Simulation summary

## PtSbS (#198)
LAK results
volume per atom: 21.7 Å^3/atom

## BiIn₅Ag₂Ni₂ (#156), at 1 gigapascals
LDA results
volume per atom: 19.9 Å^3/atom

## Mn₄PdCo₂ (#107)
PBEsol results
remark: not the ground state; doubtful
net magnetic moment μ: 0.24 Bohr magnetons per atom

## CrSrO₂ (#123)
v2-sregTM results
remark: not the ground state
calculated energy gap: 0.00 eV

## Ag2MgC2O6 (R-3)
PBEsol results
volume per atom: 10.9 Å^3/atom

## ordered Sr₀.₂Ca₀.₈Ag (#123), under biaxial strain of +0.5% in the (001) plane
r²SCAN+SOC results
electronic density of states near the Fermi level (within about 0.2 eV): 0.679 states/eV per atom

## ordered Hf₀.₂₅Ti₀.₇₅O₂ (#12)
revTPSS results
remark: doubtful: it includes the strain energy of another functional's geometry
ΔE_f: -3.11 eV per atom

## Ga₂ZnLu₉ (#65)
SevenNet-0 (machine-learned potential) results
remark: doubtful: it relaxed to a cell whose proportions differ from the given one's by over 8%
ΔE_f: -0.24 eV per atom

## Pt5S8Se2 (P-3m1)
HSE06+D3 results
a: 3.563 Å
unit cell dimension c: 26.11 Å
D_calc: 8.037 g/cc
mean nearest-neighbour (NN) spacing: 2.396 Å
shortest Pt–neighbor distance in the first coordination shell: 2.377 Å
longest Pt bond length in the first coordination shell: 2.469 Å

## FeSi-type CoSi, under biaxial strain of +1.5% in the (110) plane
N12 results
volume per atom: 11.0 Å^3/atom

## Ti2PSb (P63/mmc)
LDA+SOC results
volume per atom: 17.0 Å^3/atom

## ZrP₂O₆H₂ (#164)
r²SCAN+D3(BJ) results
bulk elastic modulus: 46 GPa

## FeCuBa₂O₃S (#129), in the Sr₂CuFeO₃S lattice
PBEsol results
mean nearest-neighbour (NN) spacing: 2.182 Å
average distance from the Ba site to its first coordination shell: 2.671 Å

## SnPt₆Co (#123), +2% (001) biaxial strain, out-of-plane dimension fixed
N12 results
net magnetic moment μ: 0.43 Bohr magnetons per atom

## wurtzite-derived ZnSiN₂, under +5.4% shear between [100] and [010]
DD-RSH-CAM results
calculated energy gap: 5.46 eV

## HgI (#186), at 0.5 gigapascals
PBEsol results
remark: doubtful: it includes the strain energy of another functional's geometry
enthalpy relative to the I4/mmm phase: 279.8 meV per atom

## C₂₀H₈I₂Mn₂O₈S₂ (#2)
HSE06 results
calculated energy gap: 2.94 eV

## wolframite WNiO₄, udud magnetic order
HSEsol results
net magnetic moment μ: 0.00 Bohr magnetons per atom

## NiAs-type NbS, at 5 gigapascals
PBEsol results
electronic density of states near the Fermi level (within about 0.2 eV): 0.644 states/eV per atom
average Fermi velocity: 5.323 10⁵ m/s

## MnN (#139)
PET-OMat-S (machine-learned potential) results
G_VRH: 158.1 GPa
polycrystalline Young's modulus (Hill): 342.7 GPa
ν_VRH: 0.084
polycrystalline longitudinal elastic wave velocity v_l: 7.139 km s⁻¹
v_t (polycrystal): 4.811 km s⁻¹
elastic-constant Debye temperature T_D: 769.7 K

## CdSiN₂ (#122), under biaxial strain of -2.4% in the (001) plane
r²SCAN results
harmonic mean of the directional hole effective masses: 1.026 m₀
ΔE vs. the undeformed cell: 10.06 meV per atom
mean in-plane normal stress in the tension-positive convention: -5.723 GPa

## lithium niobite (NbLiO₂), -3.6% axial strain in the [112̄0] direction
TASK results
electron effective mass m*: 1.19 m₀

## Pt₄MgCa₂Ge₃ (#115)
r²SCAN+SOC results
electronic density of states near the Fermi level (within about 0.2 eV): 0.534 states/eV per atom

## Hf5IrIn4 (P4/mmm)
PBEsol results
electronic density of states near the Fermi level (within about 0.2 eV): 0.682 states/eV per atom